Computed values

crystal; space group; system; method; result
Hg3Cd4Te7; C2; Se at the Te position (SeTe) (site 5 of 7), sublattice concentration 1/14; HSE; "theoretical largest Eg near the Fermi energy 0.688 eV; theoretical energy gap between occupied and unoccupied states 0.688 eV"
CaAuAl; P4/nmm; (100) surface, 19.3 Å film; GGA-PBEsol; WF 3.6 eV